{"formula": "diamond-cubic Ge", "sg": "Fd-3m, No. 227", "case": "V_Ge-F_i pair, at the measured lattice, charge -2, spin 1/2, about C1 symmetry, nucleus: Ge with 3 Ge at 2.47 to 2.54 Å and 1 F at 2.75 Å, 3.24 Å from the atom with the most spin", "xc": "PBEsol on HSE06 geometries", "remark": "probably depends on the cell's size; sensitive to the k-mesh; the isotropic part lacks core polarization", "a_iso(⁷³Ge) [MHz]": -139, "b(⁷³Ge) (hyperfine tensor with A∥ = a + 2b) [MHz]": -4.03}